Simulation summary

r2SCAN on r2SCAN+rVV10 geometries predicts that a C atom (in C6H17HfN2S; bonded to 2 H, N and C; one of 2 alike) of the adsorbed product of the step O-Hf(NEtMe)3* + H2S → O-Hf(NEtMe)2(SH)* + HNEtMe (earlier: Hf(NEtMe)4 binds at O-H and loses NEtMe as HNEtMe) on α-cristobalite SiO2(101) with 4.9 single silanols per nm² (coverage 0.61 per nm²) (remark: the product may have lower forms) has a net Bader charge of the carbon atom in the ground state of 0.39 e, a Bader atomic charge q(C) in the core-hole final state, hole charge counted of -0.73 e and a core-hole-induced increase in the adsorbate's Bader electron count (overestimates CT) of 0.07. r2SCAN on r2SCAN+rVV10 geometries predicts that a surface C atom (bonded to 3 Si, and to Hf of the adsorbate; level with the adsorbate-free surface's top heavy atom) beside intact adsorbed Hf(NMe2)4 on bare 4H-SiC(11-20) (coverage 0.93 per nm²) (remark: partly dissociated, with a bond stretched by over 18%) has a net Bader charge of the carbon atom in the ground state of -2.57 e and a Bader atomic charge q(C) in the core-hole final state, hole charge counted of -2.27 e. r2SCAN on r2SCAN+rVV10 geometries predicts that a C atom (in C2H6Ga; bonded to 3 H and Ga; one of 2 alike) of the adsorbed product of the step GaMe3 → GaMe2* + Me* on clean (111) surface of platinum (0.94 nm⁻² coverage) (remark: the program warned about the relaxation's electronic state; the product may have lower forms) has a net Bader charge of the carbon atom in the ground state of -0.42 e, a Bader atomic charge q(C) in the core-hole final state, hole charge counted of -1.23 e, a core-hole-induced increase in the adsorbate's Bader electron count (overestimates CT) of 0.51 and a range (max − min) of C 1s shifts over like atoms in the initial-state approximation of 0.05 eV.